Computed values

Task: estimate the DFT-r2SCAN result for gamma-CuTi-type TiAg (+1.5% biaxial strain in the (001) plane) (remark: doubtful).
Answer: avg. Fermi velocity v_F 3.168 10⁵ m/s

Q: What does WC give for ZrAl2Sn (Pmm2) (+2% uniaxial strain along [100]) (remark: doubtful)?
A: The avg. Fermi velocity v_F is 4.711 10⁵ m/s.

Q: What does revPBE give for B2 IrAl?
A: The avg. Fermi velocity v_F is 4.324 10⁵ m/s, the G_H is 90.56 GPa, the modulus of elasticity (Hill average) is 239.8 GPa, the stiffness matrix element C11 is 300.1 GPa, the stiffness matrix element C12 is 190.8 GPa and the stiffness matrix element C44 is 127.0 GPa.

Task: estimate the DFT-PBE result for MnCuAg2 (P4/mmm) (remark: not the ground state; doubtful).
Answer: avg. Fermi velocity v_F 6.049 10⁵ m/s

Q: What does DFT-PBEsol give for PdPtOTe (Pmm2)?
A: The avg. Fermi velocity v_F is 1.998 10⁵ m/s.

Q: What does RPBE give for ordered NiSe0.5S0.5 (P-6m2) (+5.4% shear strain between [1-100] and [0001])?
A: The avg. Fermi velocity v_F is 3.507 10⁵ m/s, the total energy per atom referenced to zero strain is -0.266 meV per atom and the tangential stress is -0.099 GPa.

Task: estimate the DFT (LDA) result for ordered Ga0.5Al0.5 (C2/m) (+3% biaxial strain in the (001) plane, other dimensions held).
Answer: avg. Fermi velocity v_F 12.78 10⁵ m/s

Task: estimate the DFT (LDA) result for AgCuAl2 (P4mm) (remark: doubtful).
Answer: avg. Fermi velocity v_F 8.893 10⁵ m/s

Q: What does DFT-PBE give for TaNbC (P3m1) (+3% biaxial strain in the (11-20) plane) (remark: doubtful)?
A: The avg. Fermi velocity v_F is 2.710 10⁵ m/s.

Q: What does DFT-PBE give for NaRhO2 (R-3m)?
A: The avg. Fermi velocity v_F is 1.508 10⁵ m/s.

Q: What does DFT-PBE give for GdScTe2 (R-3m) (+1.6% uniaxial strain along [1-100])?
A: The avg. Fermi velocity v_F is 3.013 10⁵ m/s and the maximum atom-resolved spin moment is 6.838 μB.

Task: estimate the PBE+SOC result for NiCu (P-6m2).
Answer: avg. Fermi velocity v_F 3.530 10⁵ m/s

Q: What does DFT-PBEsol give for Ta3Sn (Pm-3m) (remark: doubtful)?
A: The avg. Fermi velocity v_F is 3.091 10⁵ m/s.

Q: What does DFT-PBEsol give for SnPb (Fm-3m) (remark: doubtful)?
A: The avg. Fermi velocity v_F is 14.73 10⁵ m/s.

Q: What does DFT-PBEsol give for BaHfO2 (R3m)?
A: The avg. Fermi velocity v_F is 2.030 10⁵ m/s.

Q: What does DFT-r2SCAN give for IrAl3 (R-3m) (-0.8% uniaxial strain along [1-100]) (remark: doubtful)?
A: The avg. Fermi velocity v_F is 6.757 10⁵ m/s.

Q: What does DFT-PBEsol give for MnPt3 (Pm-3m) (on the lattice of MnNi3) (remark: doubtful)?
A: The avg. Fermi velocity v_F is 4.262 10⁵ m/s.

Q: What does SCAN give for TlGaBi2 (P3m1) (remark: doubtful)?
A: The avg. Fermi velocity v_F is 3.364 10⁵ m/s.

Task: estimate the DFT-PBEsol result for La3Pb (Pm-3m) (remark: doubtful).
Answer: avg. Fermi velocity v_F 3.180 10⁵ m/s

Task: estimate the DFT-PBE result for CuIn (R-3m) (remark: doubtful).
Answer: avg. Fermi velocity v_F 10.43 10⁵ m/s

Q: What does DFT-PBE give for L12 AuCu3 (Pm-3m) (remark: doubtful)?
A: The avg. Fermi velocity v_F is 8.377 10⁵ m/s.

Q: What does DFT-PBEsol give for Nb3Sn (Pm-3m) (remark: doubtful)?
A: The avg. Fermi velocity v_F is 3.007 10⁵ m/s.

Task: estimate the PBE+D3(BJ) result for SnSb (P4/mmm) (remark: doubtful).
Answer: avg. Fermi velocity v_F 11.66 10⁵ m/s

Q: What does DFT-r2SCAN give for TiNbN2 (P4/mmm) (+0.8% biaxial strain in the (110) plane) (remark: doubtful)?
A: The avg. Fermi velocity v_F is 7.500 10⁵ m/s.